DFT results

The (130) surface of Th3In2C in Cmmm was studied in r²SCAN, where its vacuum work function equals 3.22 eV.
Within r²SCAN, palladium scandium oxide (PdSc2O4) in I4/mmm, #139 is found to have a formation energy from the elements of -2.57 eV per atom.